amorphous InGaZnO4, O atom (bonded to 1 In, 1 Ga and 1 Zn; 3.25 Å from the defect) at an O vacancy (charge +2; the missing O was bonded to 1 In, 1 Ga and 2 Zn; nearest metals Ga at 2.0 Å, Zn at 2.1 Å, Zn at 2.2 Å, In at 2.4 Å and Ga at 3.5 Å) by r2SCAN (remark: such values missed their lab check; a learned potential made the glass) => quadrupole coupling C_Q of ¹⁷O 3.98 MHz, field-gradient asymmetry η 0.37